Calculations on K8LiTe (space group #160) with r2SCAN yield a volume per atom of 63 A^3/atom.

With r2SCAN+U, we obtain for Nb2VO4 (space group #8) a volume per atom of 12 A^3/atom.

With r2SCAN+rVV10, we obtain for AuAlO2 (space group #33) a volume per atom of 14 A^3/atom.

Calculations on Bi2AsS2 (space group #12) with rev-vdW-DF2 yield a volume per atom of 26 A^3/atom.